tetragonal LuHfTaO<sub>6</sub> [No. 102] | MACE-MPA-0+D3(BJ) (machine-learned potential) | heat of formation -3.56 eV per atom